First-principles data

Formula	Space group	Case	Theory	Result
monoclinic BaBiO3	C2/m, no. 12	barium 3d core state, reference: barium, in space group 229	r2SCAN meta-GGA	VBM-referenced binding energy (BE) 779.28 eV; chemical shift of the core level -1.22 eV; initial-state CLS -2.82 eV; final-state part of the XPS binding energy shift 1.60 eV
gamma-Y2Si2O7	-	oxygen 1s core state, reference: IrO2, in space group 136	r2SCAN meta-GGA	VBM-referenced binding energy (BE) 528.59 eV; chemical shift of the core level -1.41 eV; initial-state CLS -3.97 eV; final-state part of the XPS binding energy shift 2.55 eV
In7GaP8	F-43m, no. 216	gallium 2p core state, reference: gallium, in space group 64	r2SCAN meta-GGA	VBM-referenced binding energy (BE) 1116.64 eV; chemical shift of the core level 0.24 eV; initial-state CLS -0.47 eV; final-state part of the XPS binding energy shift 0.70 eV
monoclinic La2SiO5	-	lanthanum 3d5/2 core state	HSE06 hybrid DFT	VBM-referenced binding energy (BE) 827.07 eV
NbVO5	Pnma	V 2p core level, reference: vanadium, in space group 229	r2SCAN meta-GGA	VBM-referenced binding energy (BE) 514.43 eV; chemical shift of the core level 2.33 eV; initial-state CLS 0.52 eV; final-state part of the XPS binding energy shift 1.81 eV
C-type La2O3	-	oxygen 1s core state	HSE06 hybrid DFT	VBM-referenced binding energy (BE) 525.78 eV
wolframite-type MgWO4	P2/c	O 1s core level	HSE06 hybrid DFT	VBM-referenced binding energy (BE) 526.62 eV
wurtz-kesterite Cu2ZnSiS4	-	copper 2p3/2 core state	HSE06 hybrid DFT	VBM-referenced binding energy (BE) 929.39 eV
delafossite CuAlO2	R-3m, no. 166	oxygen 1s core state	HSE06 hybrid DFT	VBM-referenced binding energy (BE) 529.17 eV
SrTiO3	Imma, no. 74	oxygen 1s core state, reference: IrO2, in space group 136	r2SCAN meta-GGA	VBM-referenced binding energy (BE) 527.73 eV; chemical shift of the core level -2.27 eV; initial-state CLS -3.42 eV; final-state part of the XPS binding energy shift 1.15 eV
Sr2Ti3O8	C2/m	Sr 3d5/2 core level	HSE06 hybrid DFT	VBM-referenced binding energy (BE) 128.88 eV
C4H6F4Li2N2O11S4	P-1, no. 2	nitrogen 1s core state	HSE06 hybrid DFT	VBM-referenced binding energy (BE) 395.82 eV
Cu2MgO4	I41/a, no. 88	copper 2p3/2 core state	HSE06 hybrid DFT	VBM-referenced binding energy (BE) 930.59 eV
Ba3SiO5	I4/mcm, no. 140	oxygen 1s core state, reference: IrO2, in space group 136	r2SCAN meta-GGA	VBM-referenced binding energy (BE) 528.72 eV; chemical shift of the core level -1.28 eV; initial-state CLS -3.20 eV; final-state part of the XPS binding energy shift 1.93 eV
Ga4SbAs3	P-43m, no. 215	gallium 2p core state, reference: gallium, in space group 64	r2SCAN meta-GGA	VBM-referenced binding energy (BE) 1116.75 eV; chemical shift of the core level 0.35 eV; initial-state CLS -0.15 eV; final-state part of the XPS binding energy shift 0.50 eV
clinopyroxene ZnSiO3	C2/c, no. 15	oxygen 1s core state, reference: IrO2, in space group 136	r2SCAN meta-GGA	VBM-referenced binding energy (BE) 529.20 eV; chemical shift of the core level -0.80 eV; initial-state CLS -3.39 eV; final-state part of the XPS binding energy shift 2.60 eV